MACE-MPA-0 (machine-learned potential) predicts that LaScO3 (C2/m) has an energy of formation of -3.53 eV/atom.

SCAN predicts that Pt7NiGe4Si4 (Pm) (remark: doubtful: it includes the strain energy of another functional's geometry) has an energy of formation of -0.65 eV/atom.

optB86b-vdW gives rhombohedral Cu5Ir (No. 166) (remark: doubtful: it includes the strain energy of another functional's geometry) an energy of formation of 0.40 eV/atom.

DFT-PBEsol gives monoclinic SnSi2GeO8 (No. 3) an energy of formation of -2.19 eV/atom.

DFT-PBEsol gives monoclinic Cu2NiCo3 (No. 8) (remark: doubtful: it includes the strain energy of another functional's geometry) an energy of formation of 0.08 eV/atom.

DFT-PBEsol gives tetragonal Cr2VO6 (No. 113) an energy of formation of -2.17 eV/atom.

DFT-r2SCAN gives tetragonal Sc2LaS4Br (No. 123) an energy of formation of -2.16 eV/atom.

DFT-r2SCAN gives hexagonal Al2Ni7Ge2 (No. 187) (remark: doubtful: it includes the strain energy of another functional's geometry) an energy of formation of -0.35 eV/atom.

DFT-PBE predicts that tetragonal Ga16Co3Nd4 (No. 123) has an energy of formation of -0.50 eV/atom.

PET-OMat-S (machine-learned potential) gives orthorhombic Pd2Pt (No. 71) an energy of formation of -0.03 eV/atom.

PBEsol+D3(BJ) gives rhombohedral ordered In1.5Ga0.5S3 (No. 146) (remark: doubtful: it includes the strain energy of another functional's geometry) an energy of formation of -0.68 eV/atom.

MACE-MPA-0 (machine-learned potential) gives hexagonal SbVTe4 (No. 187) (remark: doubtful: it includes the strain energy of another functional's geometry) an energy of formation of -0.05 eV/atom.